Simulation summary

crystal & symmetry & case & theory & remark & electron affinity [eV] \\
\hline
C12H6Li2O4 & P21/c & (111) surface, ending in O (out of HC3O) over 2 H, HC3 (out of HC3O) and H, from the bulk band edges & HSE06 & - & 3.4 \\
CuGaTeS & Cc & (010) surface, ending in Ga over TeS, from the bulk band edges & HSE06 & - & 3.8 \\
Ba2Zr7O16 & R-3 & (10-11) surface, ending in Zr over O, from the bulk band edges & r2SCAN & - & 0.6 \\
O$_{9}$P$_{2}$Ti$_{2}$(101) surface & P-1 & outermost layer O, subsurface O, P, 2 O, OP and 2 O, from the bulk band edges & r2SCAN & - & 7.0 \\
MgNiO$_{2}$ (magnesium nickel oxide) & P4/mmm & (210)-oriented surface, outermost layer MgO, subsurface NiO, from the bulk band edges & HSE06 & - & 0.9 \\
yttrium pentaphosphide(100) surface & P2$_{1}$/m & outermost layer half a layer of Y, subsurface 3 P, from the bulk band edges & r2SCAN & - & 4.3 \\
gallium orthoniobate(001) surface & C2/m & outermost layer 2 O, subsurface Ga, from the bulk band edges & r2SCAN & - & 3.5 \\
TaNiGa intermetallic & F-43m & (110)-oriented surface, outermost layer TaNiGa, subsurface TaNiGa, from the bulk band edges & r2SCAN & - & 4.3 \\
CsSbSe$_{2}$(110) surface & P2$_{1}$/c & outermost layer CsSe, subsurface SbSe, from the bulk band edges & r2SCAN+rVV10 & - & 2.8 \\
lithium yttrium double tungstate(100) surface & P2/c & outermost layer half a layer of Li, subsurface O, from the bulk band edges & r2SCAN & - & 3.5 \\
Sn2P2S6 & Pc & (011) surface, ending in half a plane of Sn over S, from the bulk band edges & r2SCAN & - & 3.1 \\
CdZnSe2 & Pmn21 & (110) surface, ending in CdZnSe2 over CdZnSe2, from the bulk band edges & HSE06 & - & 4.3 \\
MgZnMnF$_{6}$ (magnesium zinc manganese fluoride) & P-31c & (10-11)-oriented surface, outermost layer F, subsurface Zn and F, from the bulk band edges & HSE06 & - & 2.4 \\
SrMnO3 & C2221 & (001) surface, ending in half a plane of SrO over O and Mn, from the bulk band edges & HSE06 & - & 3.3 \\
Cl$_{2}$Nd$_{2}$O$_{7}$Ta$_{2}$(40-1) surface & C2/m & outermost layer Cl, subsurface O, from the bulk band edges & HSE06 & 4f levels left out & 3.4 \\
GeP$_{4}$SnZn$_{2}$(001) surface & I-4 & outermost layer half a layer of P, subsurface ZnGe, from the bulk band edges & r2SCAN & - & 4.2 \\
LaY$_{2}$TaO$_{7}$ (lanthanum yttrium tantalum oxide) & Cmcm & (001)-oriented surface, outermost layer 2 O, subsurface LaTa, from the bulk band edges & HSE06 & - & 1.1 \\
K3DyAs2S8 & C2/c & (11-1) surface, ending in half a plane of K over K and S, from the bulk band edges & r2SCAN+rVV10 & 4f levels left out & 2.5 \\
ordered Ge$_{0.75}$Si$_{0.25}$O$_{2}$(20-21) surface & P3$_{2}$21 & outermost layer O, subsurface 3 O, from the bulk band edges & HSE06 & - & 4.6 \\
orthorhombic cadmium diphosphide(110) surface & - & outermost layer Cd, subsurface CdP$_{2}$, from the bulk band edges & HSE06 & - & 3.0 \\
TlNdTe2 & R-3m & (0001) surface, ending in half a plane of Tl over Te, from the bulk band edges & HSE06 & 4f levels left out & 2.7 \\
Cd$_{2}$P$_{4}$SiSn(001) surface & I-4 & outermost layer half a layer of CdSn, subsurface 2 P, from the bulk band edges & r2SCAN & - & 3.0 \\
Rb$_{2}$LiVCl$_{6}$ (rubidium lithium vanadium chloride) & C2/m & (010)-oriented surface, outermost layer 2 Cl, subsurface Rb$_{2}$LiVCl$_{2}$, from the bulk band edges & HSE06 & - & 4.7 \\
Ag$_{2}$In$_{2}$STe$_{3}$(001) surface & C2 & outermost layer Ag, subsurface Te, from the bulk band edges & r2SCAN+rVV10 & - & 4.6 \\
ordered GaSb$_{0.125}$As$_{0.875}$(110) surface & F-43m & outermost layer Ga$_{4}$SbAs$_{3}$, subsurface Ga$_{4}$As$_{4}$, from the bulk band edges & HSE06 & - & 4.2 \\
AgAlGe$_{2}$O$_{6}$(110) surface & C2/c & outermost layer half a layer of O, subsurface half a layer of O and Ag, from the bulk band edges & r2SCAN & - & 5.8 \\
Cs2Mn(SO4)2·6H2O & P21/c & (10-2) surface, ending in H over H and H, from the bulk band edges & r2SCAN+U & - & 0.8 \\
NaPrTiO$_{4}$ (sodium praseodymium titanium oxide) & P4/nmm & (101)-oriented surface, outermost layer O (out of TiO), subsurface Ti (out of TiO) and 2 O, from the bulk band edges & HSE06 & 4f levels left out & 1.9 \\
Ba$_{2}$Nb$_{2}$O$_{7}$ (barium niobium oxide) & Cmc2$_{1}$ & (130)-oriented surface, outermost layer O, subsurface O and Ba, from the bulk band edges & r2SCAN & - & 2.5 \\
beta-bismuth tetratitanate(010) surface & - & outermost layer Bi$_{2}$Ti$_{4}$O$_{11}$, subsurface Bi$_{2}$Ti$_{4}$O$_{11}$, from the bulk band edges & HSE06 & - & 3.2 \\
Sr$_{2}$ZnHfS$_{5}$ (strontium zinc hafnium sulfide) & Cmc2$_{1}$ & (010)-oriented surface, outermost layer half a layer of S, subsurface Zn, S, Sr, Sr, S, S and Hf, from the bulk band edges & HSE06 & - & 4.9 \\
Al4Sb3As & P-43m & (210) surface, ending in Al over SbAs, from the bulk band edges & HSE06 & - & 3.7 \\